{"compound": "Sr2SnPbSi", "space_group": "Pm, #6", "system": "(010) biaxial strain, ε = -1.2%", "method": "r2SCAN meta-GGA", "first-shell Pb bond distance (max.) [angstrom]": 2.678, "lattice strain perpendicular to the (010) planes [%]": 0.488}
{"compound": "LaMo2Si2C", "space_group": "P4/mmm, #123", "method": "PET-OMAD-S (machine-learned potential)", "remark": "without LO-TO splitting", "highest phonon wavenumber at q = 0 (without LO–TO splitting) [cm-1]": 583}
{"compound": "SrScInO4", "space_group": "Cmc21, #36", "method": "DFT (PBEsol)", "computed VBM–CBM gap [eV]": 3.20}
{"compound": "Hf5Hg", "space_group": "P4/mmm, #123", "method": "r2SCAN meta-GGA", "mass per unit volume [g/cc]": 13.79, "mean nearest-neighbour (NN) spacing [angstrom]": 3.113, "cell length a [angstrom]": 3.170, "c-axis length [angstrom]": 13.10, "mean distance d_avg of the 12 nearest atoms from the Hf site [angstrom]": 3.148}
{"compound": "AgCu2PS4", "space_group": "Pmn21, #31", "system": "ε_[010] = +1.6%, uniaxial", "method": "r2SCAN meta-GGA", "frequency of the lowest Γ-point optical mode (negative values denote imaginary frequencies) [cm-1]": 40.33, "one-third of the trace of the high-frequency dielectric tensor": 7.831, "long-wavelength refractive index n∞ averaged over polarisation directions": 2.798}
{"compound": "Ga5N3P2", "space_group": "R-3m, #166", "method": "r2SCAN meta-GGA", "remark": "without LO-TO splitting", "highest phonon wavenumber at q = 0 (without LO–TO splitting) [cm-1]": 521}
{"compound": "TiHf3B4", "space_group": "Pmm2, #25", "method": "r2SCAN+SOC", "cell volume per atom [A^3/atom]": 12.3}
{"compound": "Hf5S3Se5Te2", "space_group": "P3m1, #156", "system": "(0001) biaxial strain, ε = +1.5%", "method": "r2SCAN+D3(BJ)", "cell length a [angstrom]": 3.807, "c-axis length [angstrom]": 31.02, "mass per unit volume [g/cc]": 6.989, "mean nearest-neighbour (NN) spacing [angstrom]": 2.665, "minimum distance from Te to its nearest neighbors [angstrom]": 2.874, "first-shell Te bond distance (max.) [angstrom]": 2.874}